crystal, case, functional, remark, result
SiF2CH3* dissociation into CH3* and SiF2* on the Si/Ti-terminated Ti5Si3(0001) surface, -, optB88-vdW//rev-vdW-DF2, not checked against measurements; the program warned about an electronic state, ΔE_rxn (species adsorbed separately) -0.33 eV
3C-SiC(001)-2×1 with H on all other surface sites, "reaction SiH3* → SiH2* + H* (decomposition of an adsorbed fragment; the group's H moves to a surface Si atom that is bonded to its site) at the two atoms of one dimer (Si-SiH3 and bare Si), in-plane supercell area 1.52 nm²", RPBE//r2SCAN+rVV10, not checked against measurements, Δ_rE 0.09 eV
amorphous phase of Si2N2O, "reaction Si-N + CH3OH → Si-OCH3 + H-N of one molecule with one Si-N bond, at a typical 1.72 Å bond making Si–N–Si angles of 118° and 128°, target Si bonded to 4 N, leaving N to 3 Si", PBE0-D3(BJ) on r2SCAN+rVV10 geometries, the same calculation in r2SCAN+rVV10 missed its lab check on reaction energies; a learned potential made the glass; other bonds change too; the attacked bond doesn't fully break, ΔE_r with respect to the isolated gas molecule and the empty glass host (exothermic if < 0) 1.75 eV
reaction Al(hfac)* → Al* + hfac* on Al/Cu-terminated η2-CuAl(001) (axes b < c < a), hfac: hexafluoroacetylacetonate, r2SCAN+rVV10//rev-vdW-DF2, this method puts whole depositions too far uphill, ΔE_rxn (species adsorbed separately) 0.58 eV